compound	symmetry	system	theory	result
Ga2Se5	C2/m	-	r2SCAN+rVV10	V/N 24.9 A^3/atom
Ba8Ta7WO16N8	P4mm	-	r²SCAN	G-modulus 90 GPa; modulus of elasticity in tension 220 GPa
Be2MgS3	Cc	-	evGW0 from r2SCAN	smallest direct gap from eigenvalue self-consistent GW0 5.38 eV
Pb2SnO4	Pbam	-	HSE06	theoretical energy band gap 3.23 eV
CaO4Y2	Fd-3m	-	G0W0 with spin-orbit coupling	theoretical energy band gap 6.50 eV
Gd12Ta3PO28	C2/m	-	HSE06	bandgap calculated with spin–orbit coupling (SOC) 4.71 eV
Mg5Ga2	Ibam	-	r²SCAN	compression modulus 50 GPa
Bi5Sc6Te	C2/m	(131) face	PBEsol	electron work function 4.00 eV